## Be5Hf3Si (space group No. 187)
r²SCAN results
enthalpy of formation: -0.4 eV per atom

## Ge2Ir2NaZn (space group No. 129)
r²SCAN+rVV10 results
enthalpy of formation: -0.3 eV per atom

## Be2CdMg2Te5 (space group No. 5)
r²SCAN+rVV10 results
enthalpy of formation: -0.7 eV per atom

## Cu2Ge2N2SrTh (space group No. 99)
r²SCAN results
enthalpy of formation: -0.7 eV per atom

## GaMn2Ni3 (space group No. 71)
r²SCAN results
enthalpy of formation: -0.3 eV per atom

## HfP4Si2 (space group No. 160)
r²SCAN results
enthalpy of formation: -0.4 eV per atom

## BRe3 (space group No. 182)
r²SCAN results
enthalpy of formation: 0.0 eV per atom

## InAsO4 (space group P21/c)
r²SCAN+rVV10 results
enthalpy of formation: -1.6 eV per atom
measured: InAsO4 (phase not stated): formation enthalpy -233.8 kcal/mol (298 K)

## Se2Si13 (space group No. 115)
r²SCAN+rVV10 results
enthalpy of formation: -0.1 eV per atom

## TlZr4Te5 (space group P3m1)
r²SCAN+rVV10 results
enthalpy of formation: -1.0 eV per atom

## Pd3PtInAl (space group Pmn21)
r²SCAN+rVV10 results
enthalpy of formation: -0.7 eV per atom

## K3AsTe3 (space group P213)
r²SCAN+rVV10 results
enthalpy of formation: -0.9 eV per atom